First-principles data

interface model of orthorhombic Hf0.5Zr0.5O2(100) on a-SiO2, Zr atom (bonded to 2 H at 1.89 to 1.91 Å and 6 O at 2.06 to 2.42 Å; bonded to the added H; 1.5 Å into the orthorhombic Hf0.5Zr0.5O2 from the interface) at an O vacancy with added 2 H (charge 0; 0.9 Å into the orthorhombic Hf0.5Zr0.5O2 from the interface) in a stack; PBEsol ΔSCF on HSE06 geometries (remark: atoms' shifts narrowly missed their lab check; one small model of the interface; the alloy is an ordered stand-in); Zr 3d core-level binding-energy shift relative to the mean line inside the defect-free orthorhombic Hf0.5Zr0.5O2 -0.50 eV; ΔEIS(Zr 3d) relative to the mean line in defect-free o-Hf0.5Zr0.5O2 -0.33 eV; final-state relaxation contribution to the Zr 3d binding energy shift relative to the average for atoms inside pristine orthorhombic Hf0.5Zr0.5O2 -0.17 eV
monoclinic zirconia, V_O-La_Zr pair, charge -1, on the O site with 3 Zr at 2.05 to 2.16 Å, atom: Zr with 6 O at 2.10 to 2.36 Å, 2.0 Å from the defect; HSE06 ΔSCF on r²SCAN geometries (remark: such values missed their lab check, which had only other elements); Zr 3d binding energy shift with respect to the pristine bulk -1.38 eV